Compound	Symmetry	System	Theory	Remark	Result
zinc-blende Sn0.5Si0.5	-	-	an independent-particle absorption spectrum (r²SCAN+rVV10, shifted to G0W0's gap)	-	birefringence at 1064 nm 0.000; refractive index at 1064 nm 3.93; computed height of the onset of absorption above the band gap 0.33 eV
CaMgSi	P4/nmm	-	an independent-particle absorption spectrum (r²SCAN, shifted to G0W0's gap)	on G0W0's gap	birefringence at 1064 nm 0.122; refractive index at 1064 nm 3.88
Sr2H2(BH4)I	R3m	wavelength: 1064	crystal optics for second-harmonic generation (r²SCAN's bands, shifted to HSE06's gap)	-	birefringence at 1064 nm 0.049; shortest phase-matched harmonic 484 nm
KReP2	P63/mmc	-	an independent-particle absorption spectrum (r²SCAN+rVV10, shifted to G0W0's gap)	-	birefringence at 1064 nm 1.240; refractive index at 1064 nm 3.83; computed height of the onset of absorption above the band gap 0.12 eV
NaReP2	P63/mmc	-	an independent-particle absorption spectrum (r²SCAN+rVV10, shifted to G0W0's gap)	-	birefringence at 1064 nm 1.099; refractive index at 1064 nm 3.90; computed height of the onset of absorption above the band gap 0.05 eV